Calculated properties

HISS gives AgBiSb2Te4 [I4/mmm] (remark: doubtful: the cell and its end members may not have kept one structure) an E_mix (ref. AgSb3Te4 and AgBi3Te4, both I4/mmm) of 0.316 meV/atom.